Simulation summary

Rb2LiTeH (P4/mmm, #123) | PET-OMat-S (machine-learned potential) | atomic volume 31 Å3/atom
ordered Zn0.75Cd0.25Se (P-43m, #215) | SCAN+rVV10 (remark: doubtful: it includes the strain energy of another functional's geometry) | mixing enthalpy with respect to F-43m ZnSe and F-43m CdSe 14.11 meV per atom